Computed values

Crystal, Case, Theory, Remark, Result
β-Si3N4(0001) with 6.0 Si-H and 6.0 NH per nm², "etch step (*N)2(*NH)SiH + HF(g) → (*N)(*NH)SiHF + *NH (HF breaking the Si-N back bond (to *N)), 1.50 nm² cell", RPBE//r²SCAN+rVV10, not checked against measurements, "adsorption energy before reaction (negative if bound) -0.13 eV; reaction energy (from the separated reactants to the product) 0.58 eV; reaction energy (from the separated reactants to the product, at the best site found) -0.14 eV"
LaF₃(0001), "ligand transfer F* + SiF2Cl2 → Cl* + SiF3Cl, which hands Cl to a top La atom (originally bonded to 9 F), surface unit cell of 1.33 nm²", rev-vdW-DF2//r²SCAN+rVV10, not checked against measurements, adsorption energy before reaction (negative if bound) -0.63 eV
bare a-InGaZnO₄, "reaction SiH(NMe2)3 → SiH(NMe2)2* + NMe2* (dissociative adsorption), 1.16 nm² surface cell", rev-vdW-DF2//r²SCAN+rVV10, not checked against measurements; includes a rearrangement of the surface; one patch of a glass that a learned potential made, adsorption energy before reaction (negative if bound) -2.42 eV
H/GaN(0001), "reaction AlCH3(g) + H* → AlH(CH3)* (insertion in a surface bond) at a surface Ga atom, 0.75 ML H coverage, 1.05 nm² surface cell", rev-vdW-DF2//r²SCAN+rVV10, not checked against measurements, adsorption energy before reaction (negative if bound) -2.63 eV; reaction energy (from the separated reactants to the product) -2.12 eV
non-crystalline HfF₄, "ligand transfer F* + SOCl2 → Cl* + SOFCl, which hands Cl to a top Hf atom (originally bonded to 6 F), surface unit cell of 1.39 nm²", RPBE//r²SCAN+rVV10, not checked against measurements; one site of one small amorphous model, "adsorption energy before reaction (negative if bound) -0.08 eV; reaction energy (from the separated reactants to the separated products) 0.35 eV; reaction energy (from the separated reactants to the adsorbed products, before desorption) 0.87 eV; desorption energy of the gaseous product -0.52 eV"
fivefold-coordinated site on ScF₃(100), "ligand transfer F* + Al(C2H5)3 → C2H5* + AlF(C2H5)2, which hands C2H5 to a top Sc atom (originally bonded to 5 F), surface unit cell of 1.62 nm²", HSE06-D3(BJ)//r²SCAN+rVV10, not checked against measurements, "adsorption energy before reaction (negative if bound) -2.09 eV; reaction energy (from the separated reactants to the adsorbed products, before desorption) -0.95 eV; reaction energy (from the separated reactants to the separated products, in the surface's lowest form found) 0.76 eV"
clean InSb(110) surface, "reaction Ga(C2H5)3(g) → Ga(C2H5)2* + C2H5* (dissociative adsorption; Ga(C2H5)2 goes to the Sb atom and C2H5 to the In atom) at two bonded surface atoms (bare In and bare Sb), surface cell area 1.80 nm²", HSE06-D3(BJ)//r²SCAN+rVV10, not checked against measurements, adsorption energy before reaction (negative if bound) -1.09 eV; reaction energy (from the separated reactants to the product) -1.32 eV
wurtzite ZnO(0001) with a bridging hydroxyl coverage of 5.6 OH/nm², "reaction O-InCl2* + H2O → O-InCl(OH)* + HCl (co-reactant's ligand exchange; following O-H* + InCl3 → O-InCl2* + HCl; the grafted In is bonded to one O and one OH of the surface), surface cell area 1.08 nm²", r²SCAN+rVV10, not checked against measurements; the polar slab has an unscreened field, "adsorption energy before reaction (negative if bound) -1.31 eV; reaction energy (from the separated reactants to the separated products) 0.77 eV; reaction energy (from the separated reactants to the separated products, at the best site found) 0.71 eV"
"bare GaAs film surface, (110) orientation", "reaction ZnEt2 → ZnEt* + Et* (dissociative adsorption), surface cell area 1.35 nm²", r²SCAN+rVV10, not checked against measurements, adsorption energy before reaction (negative if bound) -0.99 eV; reaction energy (from the separated reactants to the product) -1.58 eV
anatase TiO₂(001) ALD starting surface with 4.7 terminal hydroxyls (OH) per nm², "reaction OH* + H2O2 → OOH* + H2O (surface group's replacement), surface cell area 1.28 nm²", RPBE//r²SCAN+rVV10, not checked against measurements, "adsorption energy before reaction (negative if bound) -0.32 eV; reaction energy (from the separated reactants to the separated products) 0.16 eV; reaction energy (from the separated reactants to the separated products, at the best site found) -0.05 eV; reaction energy (from the separated reactants to the adsorbed products, before desorption) 0.39 eV; desorption energy of the gaseous product -0.23 eV"
adsorbate-free m-ZrO₂(001), "etch step CH2F2(g) → CH2F (on 1 O and 1 Zr) + F (on 2 Zr), with the surface's Zr-O parted (CH2F2 breaking its C-F bond), surface unit cell of 1.07 nm²", rev-vdW-DF2//r²SCAN+rVV10, "not checked against measurements; the surface is metastable, as it has a lower form", adsorption energy before reaction (negative if bound) -0.59 eV; reaction energy (from the separated reactants to the product) -3.02 eV
α-cristobalite SiO₂(101) with a single-silanol density of 4.9 nm⁻², "reaction Si-O-H* + InMe3 → Si-O-InMe2* + CH4 (next cycle's ligand exchange; following O-H* + SiCl4 → O-SiCl3* + HCl and then O-SiCl3* + H2O → O-SiCl2(OH)* + HCl and then O-SiCl2(OH)* + H2O → O-SiCl(OH)2* + HCl and then O-SiCl(OH)2* + H2O → O-Si(OH)3* + HCl; the grafted Si is bonded to one O of the surface), 1.63 nm² surface cell", HSE06-D3(BJ)//r²SCAN+rVV10, not checked against measurements, "adsorption energy before reaction (negative if bound) -0.90 eV; reaction energy (from the separated reactants to the separated products) -1.53 eV; reaction energy (from the separated reactants to the separated products, at the best site found) -1.76 eV; reaction energy (from the separated reactants to the adsorbed products, before desorption) -1.68 eV; desorption energy of the gaseous product 0.15 eV"
"fluorinated α-Al₂O₃(0001), θ(F) = 15.3 nm⁻²", "ligand transfer F* + SiH2Cl2 → Cl* + SiH2FCl, which hands Cl to a top Al atom (originally bonded to 3 O and 3 F), surface unit cell of 1.37 nm²", r²SCAN+rVV10, not checked against measurements, "adsorption energy before reaction (negative if bound) -0.27 eV; reaction energy (from the separated reactants to the separated products, in the surface's lowest form found) 0.70 eV"
Si(111) with hydrogen termination, "reaction Cl(g) + H* → HCl(g) (abstraction by a radical) at a surface Si atom, 1.15 nm² surface cell", HSE06-D3(BJ)//r²SCAN+rVV10 with a CCSD(T) cluster correction, not checked against measurements; other bonds change too; the surface has already gained unpaired spins, adsorption energy before reaction (negative if bound) -1.33 eV
otherwise Cl-covered Ge(001) with a (2×1) reconstruction, "reaction SnCl2(g) → SnCl2* (addition to dangling bonds; the Sn atom bridges the two sites) at the two atoms of one dimer (bare Ge and bare Ge), surface cell area 2.56 nm²", rev-vdW-DF2//r²SCAN+rVV10, not checked against measurements; one of the step's bonds has already formed, adsorption energy before reaction (negative if bound) -0.63 eV
"hydroxylated monoclinic HfO2(001), with 7.6 bridging OH per nm²", "reaction O-H* + Ta(NMe2)5 → O-Ta(NMe2)4* + HNMe2 (first ligand exchange), 1.06 nm² cell", ωB97M-V//r²SCAN+rVV10, not checked against measurements, "adsorption energy before reaction (negative if bound) -1.34 eV; reaction energy (from the separated reactants to the separated products) -1.19 eV; reaction energy (from the separated reactants to the separated products, at the best site found) -1.98 eV; reaction energy (from the separated reactants to the adsorbed products, before desorption) -1.42 eV; desorption energy of the gaseous product 0.23 eV"
Si(100)-(2×1) with a monolayer of hydrogen (one H on every dimerized Si), "reaction Si-H* + Ti(OMe)4 → Si-Ti(OMe)3* + MeOH (ligand exchange on a hydrogen-ended surface), 1.18 nm² surface cell", HSE06-D3(BJ)//r²SCAN+rVV10, not checked against measurements, "adsorption energy before reaction (negative if bound) -0.63 eV; reaction energy (from the separated reactants to the separated products) 0.33 eV; reaction energy (from the separated reactants to the adsorbed products, before desorption) -0.22 eV; desorption energy of the gaseous product 0.54 eV"
bare Ir(111) surface, "reaction Cu(acac)2 → Cu(acac)* + acac* (dissociative adsorption), surface cell area 1.02 nm²", rev-vdW-DF2//r²SCAN+rVV10, not checked against measurements; a bond of the adsorbed molecule has already changed, adsorption energy before reaction (negative if bound) -2.64 eV
"hydroxylated bixbyite In2O3(111), with 3.4 bridging OH per nm²", "reaction O-H* + In(EtCp) → O-In* + EtCpH (first ligand exchange), 1.78 nm² cell", r²SCAN+rVV10, not checked against measurements; a bond of the adsorbed molecule has already changed, adsorption energy before reaction (negative if bound) -1.67 eV
(110) surface of diamond covered with hydrogen except at the reaction site, "reaction H(g) + NH2* → NH* + H2(g) (abstraction by a radical) at a surface C atom, co-adsorbed H on an adjacent C, slab supercell with 1.07 nm² surface area per side", rev-vdW-DF2//r²SCAN+rVV10, not checked against measurements, "adsorption energy before reaction (negative if bound) -0.26 eV; reaction energy (from the separated reactants to the separated products) -0.61 eV; reaction energy (from the separated reactants to the adsorbed products, before desorption) -0.67 eV; desorption energy of the gaseous product 0.07 eV"
6-coordinate surface site on α-AlF₃(01-12), "ligand transfer F* + B(CH3)3 → CH3* + BF(CH3)2, which hands CH3 to a top Al atom (originally bonded to 6 F), surface unit cell of 1.92 nm²", RPBE//r²SCAN+rVV10, not checked against measurements, "adsorption energy before reaction (negative if bound) 0.25 eV; reaction energy (from the separated reactants to the separated products) 0.49 eV; reaction energy (from the separated reactants to the adsorbed products, before desorption) 0.24 eV; desorption energy of the gaseous product 0.25 eV"
hydrogen-covered germanium (001) 2×1 surface, "reaction GaCH3(g) + H* → GaH(CH3)* (insertion in a surface bond) at a surface Sn atom next to Ge, surface cell area 2.56 nm²", RPBE//r²SCAN+rVV10, not checked against measurements, adsorption energy before reaction (negative if bound) 0.01 eV; reaction energy (from the separated reactants to the product) -1.01 eV
otherwise clean InP(110), "reaction H2(g) + Cl* → H* + HCl(g) (exchange with a surface group; the molecule's H atom bonds to the surface group's Cl atom, and the rest of the molecule stays on the surface) at a surface In atom, a neighbouring P bears H, 1.47 nm² cell", RPBE//r²SCAN+rVV10, not checked against measurements; that state lies past the path's highest saddle, adsorption energy before reaction (negative if bound) 0.03 eV
ZnF₂(110) with one added ZnF₂ unit, "ligand transfer F* + SiHCl(CH3)2 → Cl* + SiHF(CH3)2, which hands Cl to the added Zn atom (originally bonded to 5 F), surface unit cell of 1.65 nm²", HSE06-D3(BJ)//r²SCAN+rVV10, not checked against measurements, "adsorption energy before reaction (negative if bound) -1.06 eV; reaction energy (from the separated reactants to the adsorbed products, before desorption) -1.54 eV; reaction energy (from the separated reactants to the separated products, in the surface's lowest form found) -0.83 eV"